Calculated properties

## amorphous indium gallium oxide with an atomic In:Ga ratio of 1:1, Ga atom (bonded to 4 O; 1.98 Å from the defect) at an O vacancy (charge +2; the missing O was bonded to 3 Ga; nearest metals Ga at 2.0 Å, Ga at 2.2 Å, Ga at 2.3 Å, Ga at 3.2 Å and In at 3.5 Å)
DFT-r2SCAN results
remark: not checked against measurements; a learned potential made the glass; without the cell's charged background, about 0.2 eV higher per unit of positive charge; with the core hole its sign may differ
Ga 1s binding energy shift without final-state effects, relative to the Ga average in the defect-free film: 0.30 eV
initial-state chemical shift of the Ga 1s XPS binding energy from the same atom's defect-free value: 0.39 eV

## Mg-Hf co-doped h-BN-like AlN (8.33% Mg, 8.33% Hf of cation sites), constrained to be planar, +1% biaxial strain relative to the wurtzite phase's (0001) plane, one Al40Mg4Hf4N48 SQS cell
HSE06 on r²SCAN+rVV10 geometries results
remark: not checked against measurements
valence-band edge referenced to that of the wurtzite film, with anion-site alignment: 1.06 eV
ΔE_c (conduction-band edge minus that of the wurtzite film, anion-referenced): 0.24 eV

## gallium arsenide, complex of a H interstitial and a B atom occupying a Ga lattice site (H_i–B_Ga), charge +1, Cs symmetry, local vibrational mode: the 2nd highest of 6, shared by the defect's B and H
DFT-r2SCAN results
remark: the structure may be metastable in r2SCAN
¹¹B→¹⁰B isotope shift of the harmonic frequency for the defect's B atom: 10.1 cm-1

## the reaction SiClOC(CH3)(CHC(CH3)(O))* → SiOC(CH3)(CHC(CH3)(O))* + Cl* on Sc/Si-terminated ScSi(010) (axes c < a < b)
harmonic transition-state theory on RPBE//rev-vdW-DF2 results
log10 of the forward rate constant in s⁻¹ at 200 °C: 13.0
log10 of the forward rate constant in s⁻¹ at 300 °C: 13.1
log10 of the forward rate constant in s⁻¹ at 400 °C: 13.1
log10 k_b (s⁻¹ per site, unit coverages) at 300 °C: 4.0

## α-Al2O3 (R-3c), vanadium (V, which isn't a vacancy) on Al's site, charge 0, spin 1, about C3 symmetry, nucleus: Al with 6 O at 1.84 to 1.98 Å, 3.24 Å from the atom with the most spin, mean of 3 alike
DFT-HSE06 results
remark: the isotropic part lacks core polarization
isotropic ²⁷Al HFCC: 5.02 MHz
b(²⁷Al) = (A_∥ − A_iso)/2: 0.75 MHz

## the aqueous cleavage of the Si-Si bond of SiF3-SiH3 (a cluster model of silicon) by HF with H3O⁺, 3 further explicit waters, etchant at 1 mol/L, its parts already together, associative path
DLPNO-CCSD(T)/CBS//B3LYP-D4 plus ωB97M-V/SMD solvation results
remark: this method missed its lab check
maximum Gibbs energy rise from the reactants or any minimum to a later transition state at 25 °C: 143.9 kJ mol⁻¹
log10 k (Eyring, per bond, k in s⁻¹, 25 °C, 1 M preassociated etchant): -12.4

## Ge(110) with a monolayer of F (one on each outermost Ge atom), etch step (*Ge)(*GeF)2GeF + HF(g) → (*GeF)2GeF2 + *GeH (HF breaking the Ge-Ge back bond), simulation cell of 1.36 nm²
HSE06-D3(BJ)//r²SCAN+rVV10 results
remark: r2SCAN+rVV10 missed its lab check on barriers
activation energy from the adsorbed state: 1.48 eV
barrier height relative to the separated reactants: 1.20 eV
backward barrier: 0.95 eV
effective activation energy E_a,eff (greatest rise from any state to any later state): 1.48 eV

## indium phosphide, W atom occupying an In lattice site (WIn), charge state q = 0, spin S = 1/2
DFT-r2SCAN results
remark: sensitive to a small gap between the defect's levels
on-site force constant of W along the softest direction: 18.6 eV/Å²
intermediate principal on-site spring constant k_mid of tungsten: 19.0 eV/Å²
on-site IFC of W (stiffest axis): 19.0 eV/Å²

## amorphous In-Ga-Zn oxide (In:Ga:Zn = 1:2:1), In atom (neighbours O at 2.08, 2.20, 2.23 and 2.31 Å; nearest metal Ga at 2.91 Å; 1.47 Å from the defect) with the most spin in its sphere at an O vacancy with one H 3.8 Å away (charge 0; as H on metal; the missing O was bonded to 1 In and 2 Ga; the metals nearest to the vacant site are In at 1.5 Å, Ga at 1.8 Å, Zn at 2.3 Å, Ga at 2.8 Å and Zn at 3.7 Å)
DFT-r2SCAN results
remark: not checked against measurements; a learned potential made the glass; this method's Ga and In couplings were 30 to 70% too small in two measured radicals; the isotropic part lacks core polarization; this form is never the stable one in HSE06
isotropic part of the ¹¹⁵In hyperfine tensor: 3006 MHz
principal ¹¹⁵In hyperfine coupling constant of least magnitude: 2925 MHz
second-strongest principal hyperfine coupling to the indium-115 nucleus: 2931 MHz
strongest principal hyperfine coupling to the indium-115 nucleus: 3162 MHz

## subsurface interstitial F under the W(110) surface, the most weakly bound atom of an adsorbed layer of 10.5 F atoms/nm² (6 per cell), with the others left on the surface, most stable site up to 2.15 Å deep
BEEF-vdW on rescaled rev-vdW-DF2 geometries results
remark: the same calculation in rev-vdW-DF2 missed its lab check on pure metals
energy referenced to fluorine adsorbed on the surface: 5.18 eV

## gas-phase ligand metathesis of dicarbonyl(cyclopentadienyl)ethylruthenium with BCl3 giving dicarbonylchloro(cyclopentadienyl)ruthenium and BCl2CH2CH3
ωB97M-V//ωB97X-D3(BJ) results
remark: not checked against measurements
ΔH_r(T = 298 K): -41.5 kJ mol⁻¹
ΔG_r at 1 bar and 100 °C: -48.5 kJ mol⁻¹
ΔG_r at 1 bar and 200 °C: -50.0 kJ mol⁻¹
ΔG_r at 1 bar and 300 °C: -51.5 kJ mol⁻¹
ΔG_r at 1 bar and 400 °C: -52.9 kJ mol⁻¹

## antipolar Pbca Hf0.5Zr0.5O2 (100) slab in vacuum (6 cation layers), orientation given in the axes of a 10.0 × 5.2 × 5.1 Å cell, Hf planes alternating with Zr planes, 2 NH3 per surface, in-plane cell area 27 Å²
r²SCAN+rVV10 results
remark: not checked against measurements; the bare film is only metastable
binding energy per adsorbed NH3 relative to the pristine film (negative for favorable binding): -1.415 eV

## h-BN (P63/mmc), C on B's site next to N on B's site, at the measured lattice, charge 0, spin 1/2, about C1 symmetry, nucleus: B with 3 N at 1.45 to 1.47 Å, 2.49 Å from the atom with the most spin
PBEsol on HSE06 geometries results
a_iso(¹¹B): 12.3 MHz
¹¹B anisotropic hyperfine constant b (A∥ = a + 2b): 2.54 MHz
nuclear quadrupole coupling constant of ¹¹B: 3.13 MHz
net spin within the atom's Voronoi cell: 0.037 electrons

## amorphous La2Si2O7, one Kr atom
rev-vdW-DF2 on r²SCAN+rVV10 geometries results
remark: not checked against measurements; a learned potential made the glass; in some cells counted from a lower form of the glass
ΔE_sol (free gas → lowest-energy site, negative if exothermic, median over 5 cells): 0.48 eV

## a-HfO2 with OH coverage of 6.7 nm⁻², B atom (bonded to 3 H, and to O of the surface) of intact adsorbed BH3, at a coverage of 0.84/nm²
PBEsol ΔSCF on r²SCAN+rVV10 geometries results
remark: its lab check passed, but had no case like this; one small patch, and a learned potential made the glass
B 1s core ionization energy (relative to the vacuum level of the surface with no adsorbate, calibrated using one experimental peak): 194.15 eV

## clean (111) face of In2O3 in the bixbyite structure, etch step *OH + *OH → *O + H2O(g) (H2O forming from OH and a neighbouring OH; once the site has reacted with 2 HBr), simulation cell of 1.78 nm²
RPBE//r²SCAN+rVV10 results
remark: not checked against measurements; other bonds change too; the initial surface may have a lower form
reaction energy (to the separated products, at the best site found): 1.50 eV

## WF6 on fluorinated wurtzite ZnO(0001) (5.6 bridging F/nm²), molecularly adsorbed at 0.92 per nm²
r²SCAN+rVV10 results
remark: the slab has an unscreened polarization field; at best metastable, as a reacted form is lower in r2SCAN+rVV10; a bond of the surface opens
net Bader charge of the adsorbate: -0.18 e
vacuum level shift ΔE_vac due to adsorption: 0.39 eV

## gas-phase reaction NiCl2 + CH3CH2OH → Ni(CH3CH2O)Cl + HCl
collision-limit rate theory on PW6B95-D3(BJ)//ωB97X-D3(BJ) results
remark: the same calculation in ωB97M-V missed its lab check on rates; no saddle was found, and the real rate may be far lower
upper bound on log10(k_∞/cm³ molecule⁻¹ s⁻¹) at 100 °C: -16.4
upper bound on log10(k_∞/cm³ molecule⁻¹ s⁻¹) at 200 °C: -14.9
upper bound on log10(k_∞/cm³ molecule⁻¹ s⁻¹) at 300 °C: -13.9
upper bound on log10(k_∞/cm³ molecule⁻¹ s⁻¹) at 400 °C: -13.2

## an O vacancy near the interface of amorphous La2O3 on amorphous SiO2, 0.5 Å into the amorphous La2O3 from interface 1, at a site bonded to 2 La + 1 Si, Fermi level at the VBM of amorphous La2O3, against O2 molecules
HISS results
remark: one site in one model; a nearby site is lower; a lower state of another sort isn't counted; not converged with the cell's size; a lower structure may be missing; not checked against measurements
E_form(q = +2): 1.59 eV

## aluminum nitride, complex of a Ge atom occupying an Al lattice site and a Ca atom occupying an Al lattice site (GeAl–CaAl), charge -1, spin 1/2, about C1 symmetry, nucleus: Al with 4 N at 1.88 to 1.90 Å, 5.15 Å from the atom with the most spin
DD-PBE0 on HSE06 geometries results
remark: this charge is never the stable one; the isotropic part lacks core polarization
isotropic ²⁷Al HFCC: 14.6 MHz
b(²⁷Al) = (A_∥ − A_iso)/2: 0.54 MHz

## niobium nitride (P-6m2, #187), Na atom occupying a Nb lattice site (NaNb)
DFT-r2SCAN results
remark: a structure wasn't relaxed in its final electronic state
net Bader charge of sodium: 0.80 e
atomic magnetic moment of sodium: 0.02 Bohr magnetons
relaxation volume ΔV_rel: 0.1 Å³
d_min(Na-N): 2.33 Å
d_min(Na-Nb): 2.82 Å

## gaseous Zn(Me-amd)2, name: bis(N,N'-dimethylacetamidinato)zinc
binary-encounter-Bethe (BEB) theory on G0W0 levels//ωB97X-D3(BJ) results
remark: this method missed its lab check
total electron-impact ionization cross section at the peak: 34.5 Å²

## the reaction Si3H8* + Cl* → SiH3SiH2SiH2* + HCl* on Si-terminated NbSi2(10-12) precovered with 9.1 Cl per nm², 1.53 nm² cell
optB88-vdW//rev-vdW-DF2 results
remark: the same calculation in rev-vdW-DF2 missed its lab check on clean surfaces' barriers; the surface itself rearranges; the layer rearranges into a lower form than its reference; the layer rearranges into a higher form than its reference, and a lower one may exist; the layer has a lower arrangement that the search missed; the barrier may be too high, as the path starts above the reactants' lowest state; the search may have missed a lower arrangement of the layer; may include a further rebuilding of the surface
reverse barrier height, E_b,rev, from products at infinite separation on the surface: 2.01 eV

## amorphous phase of In-Ga-Zn-O with 1:1:4 cation stoichiometry, O atom (bonded to 2 Ga and 2 Zn; to 2 Ga and 1 Zn without the defect; 3.76 Å from the defect) at interstitial H (charge +1; as a hydroxyl; nearest metals Zn at 2.3 Å, Ga at 2.4 Å, Zn at 2.5 Å, Ga at 2.6 Å and Zn at 3.1 Å)
DFT-r2SCAN results
remark: not checked against measurements; a learned potential made the glass; includes a lasting rearrangement of the glass; without the cell's charged background, about 0.2 eV higher per unit of positive charge; with the core hole its sign may differ
O 1s binding energy shift without final-state effects, relative to the O average in the defect-free film: 0.39 eV
initial-state chemical shift of the O 1s XPS binding energy from the same atom's defect-free value: 0.02 eV

## amorphous SiO2 with a monoclinic HfO2(001) overlayer, O atom (bonded to 4 Hf at 2.14 to 2.27 Å; 2.4 Å from the defect's centre; 5.1 Å into the monoclinic HfO2 from the interface) at an O vacancy (charge 0; 5.9 Å into the monoclinic HfO2 from the interface) in a stack
r²SCAN ΔSCF on HSE06 geometries results
remark: atoms' shifts narrowly missed their lab check; one small model of the interface
O 1s chemical shift relative to the same atom in the absence of the defect: 0.11 eV

## isolated slab with 6 metal-atom layers built from bulk P21/c ZrO2 in the (111) orientation, bare, 1 Al_Zr + 1 H_i per 49 Å² cell, dopants in the second cation layer
r²SCAN+rVV10 results
remark: not checked against measurements
dopant solution energy (sources: corundum and H2O, sink: monoclinic ZrO2): 0.700 eV per Al
doping-induced shift of the dopant-side vacuum level relative to the far-side vacuum level: 0.24 eV

## gaseous SbCl2(SMe), name: dichloro(methanethiolato)antimony
binary-encounter-Bethe (BEB) theory on G0W0 levels//ωB97X-D3(BJ) results
remark: not checked against measurements
total electron ionization cross section at 10 eV: 0.0568 Å²
total electron ionization cross section at 12 eV: 0.917 Å²
total electron ionization cross section at 15 eV: 3.57 Å²
total electron ionization cross section at 20 eV: 8.17 Å²
total electron ionization cross section at 30 eV: 14.1 Å²
total electron ionization cross section at 50 eV: 18.1 Å²

## the gas-phase ligand exchange MoHCp(CO)3 + Al(CH3)3 → Mo(CH3)Cp(CO)3 + AlH(CH3)2
transition-state theory with Eckart tunneling on PBE0-D3(BJ)//ωB97X-D3(BJ) results
remark: not checked against measurements
log₁₀ of the second-order rate constant (cm³ molecule⁻¹ s⁻¹) in the infinite-pressure limit at 100 °C: -40.3
log₁₀ of the second-order rate constant (cm³ molecule⁻¹ s⁻¹) in the infinite-pressure limit at 200 °C: -35.0
log₁₀ of the second-order rate constant (cm³ molecule⁻¹ s⁻¹) in the infinite-pressure limit at 300 °C: -31.6
log₁₀ of the second-order rate constant (cm³ molecule⁻¹ s⁻¹) in the infinite-pressure limit at 400 °C: -29.1

## amorphous indium zinc oxide with an atomic In:Zn ratio of 1:2, O atom (bonded to 4 In; 3.06 Å from the defect) at interstitial H (charge -1; as a hydroxyl; nearest metals In at 2.5 Å, In at 2.6 Å, In at 2.8 Å, In at 2.9 Å and In at 3.3 Å)
DFT-r2SCAN results
remark: not checked against measurements; a learned potential made the glass; metals trap two of the electrons, and in HSE06 such forms are almost never as stable as charge +1; includes a lasting rearrangement of the glass; without the cell's charged background, about 0.2 eV higher per unit of positive charge; with the core hole its sign may differ
O 1s binding energy shift without final-state effects, relative to the O average in the defect-free film: 0.25 eV
initial-state chemical shift of the O 1s XPS binding energy from the same atom's defect-free value: 0.17 eV

## beta-silicon nitride, Bi atom occupying a Si lattice site (BiSi), q = 0, S = 1/2, approximate Cs symmetry
DD-PBE0 on HSE06 geometries results
remark: this charge is never the stable one
spin population summed over all Bi atoms: 0.21 electrons
spin population summed over all N atoms: 0.75 electrons
spin population summed over all Si atoms: 0.04 electrons

## gaseous AuBr2, name: gold dibromide
ωB97M-V//ωB97X-D3(BJ) results
electron affinity (adiabatic): 4.43 eV

## the reaction Ru(EtCp)(dmpd)* → Ru(dmpd)* + (EtCp)* on Ru(10-15) precovered with 5.9 O per nm², 1.69 nm² cell, dmpd: 2,4-dimethylpentadienyl
optB88-vdW//rev-vdW-DF2 results
remark: the same calculation in rev-vdW-DF2 missed its lab check on clean surfaces' barriers; the layer rearranges into a higher form than its reference, and a lower one may exist; the barrier may be far too high, as the path may not begin at the reactant's lowest pose; the search may have missed a lower arrangement of the layer
activation barrier relative to the adsorbed reactant: 2.35 eV